Computed values

- Pb2SnSe2Te [P-3m1], +4.5% biaxial strain in the (10-10) plane, other dimensions held: rev-vdW-DF2 E_strain 36.89 meV/atom, average of the two in-plane principal stresses (tension taken as positive) 3.735 GPa
- ordered Mg0.5Zn0.5O [P3m1], -1% biaxial strain in the (0001) plane: LDA E_strain 1.350 meV/atom, average of the two in-plane principal stresses (tension taken as positive) -1.936 GPa